Calculated properties

substitutional Ga on the Al site near the interface of Al2O3 on GaN(0001), 0.9 Å into the amorphous Al2O3 from interface 2, the N face, (000-1), of GaN against Al2O3, at a site bonded to 1 N + 3 O, Fermi level at the VBM of GaN, against α-Ga and fcc Al
functional: HISS
remark: one site in one model; a hybrid's energy for a metal is a doubtful reference; not checked against measurements
ΔH_f (q = 0): 2.67 eV

AlH2 on Al-terminated Ni2Al3(10-11)
functional: rev-vdW-DF2
remark: this method missed its lab check
energy of formation from Al(s) and H2(g): -0.55 eV

SiHI2* on Co/Si-terminated CoSi(100) precovered with 3.4 CO/nm², A = 1.17 nm²
functional: rev-vdW-DF2
remark: this method missed its lab check on clean surfaces
formation energy E_f with respect to gaseous HI, SiH4 and H2: -3.49 eV
ΔE_ads relative to the clean surface (positive = weaker adsorption): 0.36 eV

Pt(111) with adsorbed OC(O)CC(O)O
functional: rev-vdW-DF2
remark: this method missed its lab check
formation energy E_f with respect to gaseous H2O, CH4 and H2: 6.63 eV

atomic Al adsorbed on Al/Ir-terminated IrAl(110) precovered with 9.8 Al per nm², A = 1.02 nm²
functional: rev-vdW-DF2
remark: this method missed its lab check on clean surfaces; the search may have missed a lower arrangement of the layer
formation energy with solid elemental Al as reference: -0.15 eV
ΔE_ads relative to the clean surface (positive = weaker adsorption): 0.73 eV

CH3CH2C adsorbed on Al-terminated D023-ZrAl3(110)
functional: optB88-vdW//rev-vdW-DF2
remark: the same calculation in rev-vdW-DF2 missed its lab check
E_form using CH4 gas and H2 gas as references: 2.39 eV

V_O near the interface of m-ZrO2 (001) over amorphous SiO2, 3.5 Å into the monoclinic ZrO2 from interface 2, at a site bonded to 3 Zr, Fermi level at the VBM of monoclinic ZrO2, against O2 molecules
functional: DFT (r2SCAN)
remark: one site in one model; a nearby site is lower; a lower state of another sort isn't counted; not checked against measurements
ΔH_f (q = +1): 3.09 eV

HfHCpCl2 adsorbed on Hf/N-terminated HfN(100)
functional: optB88-vdW//rev-vdW-DF2
remark: the same calculation in rev-vdW-DF2 missed its lab check
formation energy (reference phases: Hf(s), CH4(g), HCl(g), H2(g)): -2.07 eV